Simulation summary

compound; method; remark; result
PbSe(100)/Li3TaO4(001) interface; r2SCAN+rVV10; -; "separation work 0.608 J m⁻²; minimum interfacial distance 2.85 Å; interface dipole Δ -0.223 eV"
CH/MoO3 van der Waals heterostructure; r2SCAN+rVV10; unreliable, as it has next to no gap; "interlayer binding energy 17.3 meV Å⁻²; vdW gap width 2.24 Å"
F-43m AlAs(110) on Pmc21 ScAlN2(110) [wurtzite (10-10)]; r2SCAN+rVV10 with HSE06 band edges; -; "valence band step from ScAlN2 to AlAs 1.48 eV; conduction band step from ScAlN2 to AlAs -0.748 eV"
anatase-structured TiO2(001)–Mo(110) interface; r2SCAN+rVV10 with HSE06 band edges; -; Φ_Bn 0.102 eV
tetragonal HfO2(001)/LuN(100) interface; r2SCAN+rVV10; -; "separation work 1.50 J m⁻²; minimum interfacial distance 2.09 Å; interface dipole Δ 1.13 eV"
Nb3Se4(10-10)/Pd2Si(10-10) interface; r2SCAN+rVV10; -; "minimum interfacial distance 2.56 Å; contact potential difference (CPD) -1.06 eV"
Rh2P(100) on RbCaF3(100), fit 2; r2SCAN+rVV10 with HSE06 band edges; this method failed a lab check: a barrier's change between two metals on one substrate; "Φ_Bn 2.63 eV; Φ_Bp 6.09 eV"
BaSe(100)/SrCN2(01-12) interface; r2SCAN+rVV10; -; "separation work 0.474 J m⁻²; minimum interfacial distance 2.81 Å; interface dipole Δ 0.259 eV"
P-6m2 MoP(10-10) on I-4 BPO4(100), fit 2; r2SCAN+rVV10 with HSE06 band edges; this method failed a lab check: a barrier's change between two metals on one substrate; "Φ_Bn 3.32 eV; Φ_Bp 6.32 eV"
β-W(100) on Zr3GeO8(001); r2SCAN+rVV10 with HSE06 band edges; this method failed a lab check: a barrier's change between two metals on one substrate; "Φ_Bn 1.19 eV; Φ_Bp 4.53 eV"
Au(111)/PrNbO4(22-1) interface; r2SCAN+rVV10; -; "minimum interfacial distance 2.17 Å; interface dipole Δ 0.522 eV"
NiSb(0001)/CaF2(111) interface; r2SCAN+rVV10; this method failed a lab check: work of separation; separation work 1.01 J m⁻²
Pb3O4(100)/ZnTe(110) heterostructure; r2SCAN+rVV10 with HSE06 band edges; -; "valence band step from ZnTe to Pb3O4 -0.858 eV; conduction band step from ZnTe to Pb3O4 -1.15 eV"
α-titanium silicon carbide; r2SCAN; -; total magnetic moment per atom 0.00 μB/atom
Ba4Sb2O(001)/SrO(100) interface; r2SCAN+rVV10; -; "separation work 0.563 J m⁻²; minimum interfacial distance 2.67 Å; interface dipole Δ 1.02 eV"
Im-3m Na(110) on P213 CoSi(110), fit 2; r2SCAN+rVV10; -; "separation work 1.53 J m⁻²; minimum interfacial distance 2.78 Å; contact potential difference (CPD) -2.16 eV"